Computed values

formula  space group  system  method  remark  minimum optical phonon frequency ω_min at the Γ point (imaginary modes negative) [cm^-1]
V2SiO5  I4_1/amd  uniaxial ε_[001] = -4.5%, ε_⊥ = 0  DFT-PBEsol  -  64.65
HfZrTiS6  P3m1  [11-20] axis strained uniaxially by +0.75%  rVV10  doubtful: the cells may differ in a second way, such as a distortion that only some of them made, so their differences needn't come from the stated change  -29.89